Calculated properties

At the DFT (r2SCAN) level, CoRu2Al3 [P4/mmm] shows a largest sphere-integrated spin magnetic moment of 0.72 μ_B.

According to DFT (r2SCAN), VPdAu [I4mm] has a mean atomic spin moment of vanadium including its induced spin density of 2.03 μ_B.

At the DFT (r2SCAN) level, FePt5Cu2 [I4/mmm] shows an enthalpy of formation of -0.23 eV/atom.

At the r2SCAN+rVV10 level, C7H8O2S2 [P21/c] shows an average Bader charge of C of -0.04 e, an average Bader charge of H of 0.08 e, an average Bader charge of O of -1.35 e and an average Bader charge of S of 1.19 e.

According to r2SCAN shifted to the HSE06 gap, Cs2KAuF6 [Fm-3m] has a direct absorption edge (α = 10 μm⁻¹) of 3.12 eV, an α_direct at λ = 589 nm of 0.00 per μm and a η_max of an ideal 0.5 μm thick solar cell (direct transitions only) of 1.1 %.

At the DFT (r2SCAN) level, Sm2Al3Ge4 [Cmce] shows a resistivity–mean free path product along the worst axis of 61.5 ×10⁻¹⁶ Ω m².

At the r2SCAN shifted to the HSE06 gap level, BaHg2ZnF8 [P2/m] shows a refractive index extrapolated to infinite wavelength of 1.63, an electronic part of the relative permittivity (εel) of 2.66, a refractive index at 589 nm of 1.65, a long-wavelength refractive-index anisotropy of 0.053, a 589 nm birefringence of 0.058 and an Abbe number of 41.

According to DFT (r2SCAN), ScIr2Sn2 [Pmmn] has a reflectance dip wavelength of 410 nm and a reflectance at the dip of 41 %.

At the r2SCAN+rVV10 level, Tl2AgCuSe4 [I-4] shows a DOS(EF) (with SOC) of 0.00 per eV per atom.

At the DFT (r2SCAN) level, Ca2LaAgF8 [I4/mmm] shows a K/G of 2.58, a longitudinal acoustic velocity of 5.26 km/s, a transverse speed of sound of 2.66 km/s, an average sound velocity of 2.98 km/s, a Debye temperature TD of 363 K and a κph,min of 0.98 W/(m K).

At the DFT (r2SCAN) level, Sc6MoSb2 [P-62m] shows an occupation n_3d per Sc atom of 1.8, a barycentre of the filled part of the Sc 3d band referenced to the Fermi energy of -1.48 eV, an occupation n_4d per Mo atom of 5.7, a barycentre of the filled part of the Mo 4d band referenced to the Fermi energy of -1.47 eV, an occupation n_5s per Sb atom of 1.6 and a barycentre of the filled part of the Sb 5s band referenced to the Fermi energy of -9.95 eV.

According to DFT (r2SCAN), Cu4Au4In [I4/m] has a R at λ = 450 nm of 57 %, a R at λ = 550 nm of 58 %, a R at λ = 633 nm of 73 % and a R at λ = 650 nm of 77 %.